With ωB97M-V/SMD//B3LYP-D4, we obtain for the aqueous etch step in which acetic acid breaks the Si-O bond of the SiO2 model cluster Si(OH)3-OSiH3 (3 further explicit waters, etchant at 1 mol/L, associative path) (remark: this method missed its lab check) a ΔG of the reactant complex vs. separated reactants (25 °C) of 15.1 kJ mol⁻¹, a ΔG‡(TS1) vs. separated reactants (Si–O formation, 25 °C) of 79.2 kJ mol⁻¹, a relative Gibbs energy of the intermediate adduct (25 °C, separated reactants taken as zero) of 74.1 kJ mol⁻¹ and a relative Gibbs energy of the post-reaction complex (25 °C, separated reactants as zero) of 50.9 kJ mol⁻¹.
With optB88-vdW//rev-vdW-DF2, we obtain for the reaction Ru(MeCp)* → Ru* + (MeCp)* on Ru(0001) (remark: the same calculation in rev-vdW-DF2 missed its lab check; DFT didn't follow the whole path) a barrier height from the adsorbed reactant to the transition state of 0.88 eV.
Calculations on Ga incorporated on the Sc sublattice in L12 Al3Sc with RPBE (remark: not checked against measurements) yield an Ω_rel of 2.5 Å³, a dE_f/dε for biaxial strain in the (001) plane, tension positive of -20 meV/% and a dE_f/dε (uniaxial stress ∥ [100], tensile ε > 0) of -8 meV/%.
With rev-vdW-DF2, we obtain for SiH3Cl adsorbed on Si-terminated C54-TiSi2(111) precovered with 10.3 Cl per nm² (1.36 nm² cell) (remark: the surface itself rearranges; the layer rearranges into a lower form than its reference; the layer has a lower arrangement that the search missed; may include a further rebuilding of the surface) an intra-adsorbate Si–H bond length of 1.49 Å and an intra-adsorbate Si–Cl bond length of 2.07 Å.